Computed values

Crystal & Space group & Case & Theory & Result \\
\hline
KNaBa2Br6 & R3 & - & PET-OMat-S (machine-learned potential) & volume per atom 41 Å³ per atom \\
InAl3B2Sb6 & P3m1 & - & PET-OMat-S (machine-learned potential) & formation energy from the elements 0.2 eV/atom \\
Mo3TiC2Ge2 & P3m1 & - & r2SCAN & volume per atom 13 Å³ per atom \\
RuCuAl & P-3m1 & - & r2SCAN & electronic DOS in a window of about ±0.2 eV centered on the Fermi energy 0.564 states/eV per atom; free-carrier plasma energy averaged over all directions 4.699 eV; intraband plasma frequency ωp (E ∥ ab) 4.604 eV; intraband plasma frequency ωp (E ∥ c) 4.882 eV; directionally averaged resistivity–mean free path product 10.34 10⁻¹⁶ Ω m²; basal-plane ρλ 10.94 10⁻¹⁶ Ω m² \\
TiAg & P-3m1 & 2 + 2 superlattice & PBEsol+DMFT & largest long-lived d-shell local moment in the paramagnetic state 0.156 μ_B; maximum instantaneous local moment of a d shell 1.684 μ_B; quasiparticle mass enhancement 1/Z 1.173 \\
MgSc2Ru & P4/mmm & - & SCAN & volume per atom 20 Å³ per atom \\
La2InGa3Al4 & Amm2 & - & rMS-RPBEl & electronic DOS in a window of about ±0.2 eV centered on the Fermi energy 0.506 states/eV per atom \\
YAgGe2S4 & P2/m & - & HSE06 & formation energy from the elements -0.8 eV/atom \\